First-principles data

CsPbI2F in P4/mmm, #123
functional: r2SCAN+rVV10
electron density of states mass: 0.93 m_e
effective density of conduction states at 300 K: 2.2e+19 per cm³
distance to the next conduction band: 0.00 eV
hole mass: 0.21 m_e
hole density of states mass: 0.22 m_e
effective density of valence states at 300 K: 2.6e+18 per cm³

RbBe2PH2 in Cmcm, #63
functional: DFT (r2SCAN)
electron density of states mass: 0.61 m_e
effective density of conduction states at 300 K: 1.2e+19 per cm³
distance to the next conduction band: 1.02 eV
hole mass: 1.2 m_e
hole density of states mass: 1.6 m_e
effective density of valence states at 300 K: 5.1e+19 per cm³

Zr6Nb2O17 in C2, #5
functional: DFT (r2SCAN)
electron density of states mass: 7.1 m_e
effective density of conduction states at 300 K: 4.8e+20 per cm³
distance to the next conduction band: 0.00 eV
hole mass: 3.2 m_e
hole density of states mass: 3.1 m_e
effective density of valence states at 300 K: 1.4e+20 per cm³

RbSrF3 in P4/mbm
functional: DFT (r2SCAN)
electron density of states mass: 0.52 m_e
effective density of conduction states at 300 K: 9.5e+18 per cm³
distance to the next conduction band: 2.13 eV
hole mass: 10 m_e
hole density of states mass: 32 m_e
effective density of valence states at 300 K: 4.5e+21 per cm³

CsRe(PO4)2 in P-3, #147
functional: DFT (r2SCAN)
electron density of states mass: 3.8 m_e
effective density of conduction states at 300 K: 1.9e+20 per cm³
distance to the next conduction band of its spin: 0.71 eV
hole mass: 8.3 m_e
hole density of states mass: 8.4 m_e
effective density of valence states at 300 K: 6.1e+20 per cm³

Ta2Ir2GaSb in I-42d, #122
functional: DFT (r2SCAN)
electron density of states mass: 0.42 m_e
effective density of conduction states at 300 K: 6.9e+18 per cm³
distance to the next conduction band: 0.00 eV
hole mass: 0.69 m_e
hole density of states mass: 1.2 m_e
effective density of valence states at 300 K: 3.2e+19 per cm³

LiNbO3-type PbZnO3 in R3c
functional: DFT (r2SCAN)
electron density of states mass: 0.18 m_e
effective density of conduction states at 300 K: 1.9e+18 per cm³
distance to the next conduction band: 3.40 eV
hole mass: 2.5 m_e
hole density of states mass: 6.9 m_e
effective density of valence states at 300 K: 4.5e+20 per cm³

SrInF5 in C2/c, #15
functional: DFT (r2SCAN)
electron density of states mass: 0.63 m_e
effective density of conduction states at 300 K: 1.3e+19 per cm³
distance to the next conduction band: 2.23 eV
hole mass: 11 m_e
hole density of states mass: 13 m_e
effective density of valence states at 300 K: 1.1e+21 per cm³

Cs7SbH2Br2 in Imm2, #44
functional: r2SCAN+rVV10
electron density of states mass: 0.44 m_e
effective density of conduction states at 300 K: 7.3e+18 per cm³
distance to the next conduction band: 0.54 eV
hole mass: 1.6 m_e
hole density of states mass: 2.3 m_e
effective density of valence states at 300 K: 8.8e+19 per cm³

Ba3ZnRu2O9 in P-3m1
functional: DFT (r2SCAN)
electron density of states mass: 6.2 m_e
effective density of conduction states at 300 K: 3.8e+20 per cm³
distance to the next conduction band of its spin: 0.12 eV
hole mass: 3.3 m_e
hole density of states mass: 11 m_e
effective density of valence states at 300 K: 8.8e+20 per cm³

Zr2ON2 in P1, #1
functional: DFT (r2SCAN)
electron density of states mass: 0.72 m_e
effective density of conduction states at 300 K: 1.5e+19 per cm³
distance to the next conduction band: 0.63 eV
hole mass: 1.7 m_e
hole density of states mass: 2.0 m_e
effective density of valence states at 300 K: 7.3e+19 per cm³

ordered K0.5Na0.5TlCl2 in P2/m, #10
functional: r2SCAN+rVV10
electron density of states mass: 0.73 m_e
effective density of conduction states at 300 K: 1.6e+19 per cm³
distance to the next conduction band: 0.47 eV
hole mass: 1.5 m_e
hole density of states mass: 1.6 m_e
effective density of valence states at 300 K: 5.2e+19 per cm³

LaGdS3 in Pnma, #62
functional: DFT (r2SCAN)
electron density of states mass: 0.48 m_e
effective density of conduction states at 300 K: 8.3e+18 per cm³
distance to the next conduction band of its spin: 0.45 eV
hole mass: 1.3 m_e
hole density of states mass: 2.6 m_e
effective density of valence states at 300 K: 1.1e+20 per cm³

Tl2PuF6 in P42/mnm
functional: DFT (r2SCAN)
electron density of states mass: 30 m_e
effective density of conduction states at 300 K: 4.1e+21 per cm³
distance to the next conduction band of its spin: 0.00 eV
distance to the conduction bottom of the other spin: 0.95 eV
hole mass: 25 m_e
hole density of states mass: 19 m_e

K2VCl4F in P4/mmm, #123
functional: r2SCAN+U+rVV10
electron density of states mass: 19 m_e
effective density of conduction states at 300 K: 2e+21 per cm³
distance to the next conduction band of its spin: 1.26 eV
hole mass: 17 m_e
hole density of states mass: 13 m_e
effective density of valence states at 300 K: 1.2e+21 per cm³

FeSc2NpO8 in Cmmm, #65
functional: r2SCAN+U
electron density of states mass: 23 m_e
effective density of conduction states at 300 K: 2.7e+21 per cm³
distance to the next conduction band of its spin: 0.02 eV
hole mass: 3.2 m_e
hole density of states mass: 3.8 m_e
effective density of valence states at 300 K: 1.8e+20 per cm³

KSmSe4 in P4/nbm, #125
functional: r2SCAN+rVV10
electron density of states mass: 2.2 m_e
effective density of conduction states at 300 K: 8.2e+19 per cm³
distance to the next conduction band: 0.34 eV
hole mass: 0.45 m_e
hole density of states mass: 0.97 m_e
effective density of valence states at 300 K: 2.4e+19 per cm³

AgZnCl3 in C2/c, #15
functional: r2SCAN+rVV10
electron density of states mass: 0.34 m_e
effective density of conduction states at 300 K: 5.1e+18 per cm³
distance to the next conduction band: 1.76 eV
hole mass: 6.6 m_e
hole density of states mass: 9.9 m_e
effective density of valence states at 300 K: 7.9e+20 per cm³

NaW6CCl18 in P1, #1
functional: r2SCAN+U+rVV10
electron density of states mass: 6.8 m_e
effective density of conduction states at 300 K: 4.5e+20 per cm³
distance to the next conduction band of its spin: 0.00 eV
distance to the conduction bottom of the other spin: 0.00 eV
hole mass: 19 m_e
hole density of states mass: 6.0 m_e

C9H12N8 in P-1, #2
functional: r2SCAN+rVV10
electron density of states mass: 5.6 m_e
effective density of conduction states at 300 K: 3.3e+20 per cm³
distance to the next conduction band: 0.05 eV
hole mass: 20 m_e
hole density of states mass: 13 m_e
effective density of valence states at 300 K: 1.2e+21 per cm³

K4CdP2 in R-3m
functional: r2SCAN+rVV10
electron density of states mass: 0.29 m_e
effective density of conduction states at 300 K: 4e+18 per cm³
distance to the next conduction band: 1.90 eV
hole mass: 3.8 m_e
hole density of states mass: 8.7 m_e
effective density of valence states at 300 K: 6.4e+20 per cm³

Rb2U3TaO12 in C2/m, #12
functional: r2SCAN+U
electron density of states mass: 22 m_e
effective density of conduction states at 300 K: 2.6e+21 per cm³
distance to the next conduction band of its spin: 0.00 eV
hole density of states mass: 21 m_e
effective density of valence states at 300 K: 2.4e+21 per cm³
distance to the next valence band of its spin: 0.98 eV

Ca6RuO8 in Fm-3m, #225
functional: DFT (r2SCAN)
electron density of states mass: 16 m_e
effective density of conduction states at 300 K: 1.6e+21 per cm³
distance to the next conduction band of its spin: 0.00 eV
hole mass: 3.3 m_e
hole density of states mass: 4.3 m_e
effective density of valence states at 300 K: 2.2e+20 per cm³

KHgMnCl5 in C2/c, #15
functional: r2SCAN+U+rVV10
electron density of states mass: 0.72 m_e
effective density of conduction states at 300 K: 1.5e+19 per cm³
distance to the next conduction band of its spin: 0.32 eV
hole mass: 3.7 m_e
hole density of states mass: 4.2 m_e
effective density of valence states at 300 K: 2.2e+20 per cm³